(112) Rh$_3$Ni$_3$Hf$_2$ surface [Pmmm, #47]
functional: r²SCAN
adsorption energy of H by r2SCAN: -0.941 eV

inverse spinel NiFe2O4 [Imma]
functional: r2SCAN+U
volume: 10 Å³ per atom

BiNi$_2$Tb$_5$ [I4/mcm, #140]
functional: r²SCAN
bulk modulus: 63 GPa

TiNa$_4$O$_4$ [Cmcm, #63]
functional: r²SCAN
density: 2.70 g/cm³
energy above competing phases: 49 meV/atom
cohesive energy: 4.53 eV/atom

zinc-blende InP [F-43m], (110) surface
functional: HSE06, as a correction to r2SCAN+rVV10
ionisation energy by HSE06: 5.56 eV
electron affinity by HSE06 at the most stable face: 3.96 eV
observed: ionisation energy 5.69 eV ((110) face, photothreshold), electron affinity 4.38 eV (single crystal, (110) face, photoelectric threshold minus gap)

TaNb15B16 [Cmm2]
functional: r²SCAN
shear modulus: 211 GPa
Young's modulus: 503 GPa

Mg2Rh3Si [R-3m], (01-12) surface, sites: 2
functional: RPA, on RPBE's structures
adsorption energy of CO in the RPA: -1.71 eV

Ca2V2O7 [P-1]
functional: r2SCAN (on a learned potential's structures, which DFT didn't relax again where its forces were small, with any size correction from that potential's own relaxations)
migration barrier for interstitial Cu along the easiest path: 0.897 eV

Be$_2$CaP$_2$ [P$\bar{3}$m1, #164]
functional: HSE
computed least direct gap: 2.18 eV
density: 2.50 g/cm³
energy above competing phases: -118 meV/atom

Cd$_2$HgS$_3$ [Cc, #9]
functional: HSE06+D3
net moment: 0.0 μB per atom

BaKAsO$_4$ [Pnma, #62]
functional: HSE
computed least direct gap: 6.03 eV
computed band gap with spin-orbit coupling: 6.03 eV

BaMn2Fe4O11 [Cc]
functional: r2SCAN+U
energy of formation: -2.0 eV per atom